At the EAM (force field) level, L12 Ni3Fe [Pm-3m] shows a bulk modulus of 298 GPa.
At the SevenNet-l3i5 (machine-learned potential) level, B2BaIn2O7 [Cmcm] shows a bulk modulus of 68 GPa.